r2SCAN meta-GGA predicts that Sr2InSn in P21/m has a second-order elastic constant C11 of 63.3 GPa, a second-order elastic constant C12 of 17.2 GPa, a second-order elastic constant C13 of 18.9 GPa, a second-order elastic constant C22 of 71.0 GPa, a second-order elastic constant C23 of 18.9 GPa and a second-order elastic constant C33 of 54.9 GPa.

r2SCAN meta-GGA predicts that tetragonal TiIr₄Zn₂Ge in P4/mmm, No. 123 has an E_form of -0.5 eV/atom.

r2SCAN meta-GGA gives monoclinic Fe₂Pt in C2/m, No. 12 a second-order elastic constant C46 of 9.7 GPa.

r2SCAN meta-GGA gives monoclinic ordered SrPt₃Sn₀.₅Si₀.₅ in C2/m, No. 12 a V_zz at the Sr nucleus of 2.02 ×10²¹ V/m², an asymmetry parameter of the electric field gradient at Sr of 0.62, a size of the Sr NMR quadrupolar coupling C_Q of 14.9 MHz, a position of the highest-frequency peak in the strontium NQR spectrum of 2.40 MHz, a V_zz at the Sn nucleus of -19.1 ×10²¹ V/m² and an asymmetry parameter of the electric field gradient at Sn of 0.13.

r2SCAN meta-GGA gives orthorhombic BaAu₅Ga₃ in Cmcm, No. 63 a plasma frequency of 3.79 eV, a root mean square (RMS) electron velocity on the Fermi surface of 5.77 ×10⁵ m/s, a figure of merit ρ_0λ of 21.0 ×10⁻¹⁶ Ω m², a ħω_p,min of 3.23 eV, a largest principal value of ω_p of 4.49 eV and a resistivity × MFP along the best axis of 15.6 ×10⁻¹⁶ Ω m².

r2SCAN+rVV10 gives Ba6PS4 in Cmcm a plasma frequency of 0.67 eV, a root mean square (RMS) electron velocity on the Fermi surface of 1.90 ×10⁵ m/s, a figure of merit ρ_0λ of 236 ×10⁻¹⁶ Ω m², a ħω_p,min of 0.57 eV, a largest principal value of ω_p of 0.76 eV and a resistivity × MFP along the best axis of 179 ×10⁻¹⁶ Ω m².

r2SCAN meta-GGA gives rhombohedral NaScSeS in R3m, No. 160 an E_form of -1.9 eV/atom.

r2SCAN+U+rVV10 shifted to the HSE06 gap gives Tl5CoCl8 in I-4m2 an ordinary refractive index at 589 nm of 1.91 and a real part of the refractive index for E ∥ c at 589 nm of 1.97.